Computed values

Within WC, WTa5 (space group #123) is found to have a calculated Eg of 0.0 eV.
Within HSE12s+SOC, ZrW2C (space group P63/mmc) is found to have a calculated Eg of 0.0 eV.